DFT results

amorphous SiO2 with 4.1 OH per nm², band of the O-H stretch of OH bonded to Si (2 modes per cell) at the reacting site after the step O-H* + O-HfCl3* → (O)2HfCl2* + HCl (earlier: HfCl4 binds at O-H and loses Cl as HCl), 1.5 nm² cell by rev-vdW-DF2 (remark: one small patch, and a learned potential made the glass; the product may have lower forms) → ⟨d⟩ of the stretching bonds 0.972 angstrom